Crystal & Space group & Method & Calculated energy band gap [eV] \\
\hline
PtGeSe & Pca2$_1$, #29 & HSE06 & 0.90 \\
GeIr$_2$O$_6$ & C2/m, #12 & HSE06 & 0.83 \\